Simulation summary

hexagonal LiBa3RuIrO9 [P63mc], Ir-193 Mossbauer data by r2SCAN => isomeric shift of iridium referred to Ir metal 0.83 mm/s
hexagonal Ti2Fe3Ir [P63/mmc], Ir-193 Mossbauer data by r2SCAN => isomeric shift of iridium referred to Ir metal 1.93 mm/s
PtIrSe4 [P2/m], 193Ir Mössbauer spectrum by r2SCAN+rVV10 => isomeric shift of iridium referred to Ir metal -0.44 mm/s
C15 YbIr2, Ir-193 Mossbauer data by r2SCAN => isomeric shift of iridium referred to Ir metal 1.21 mm/s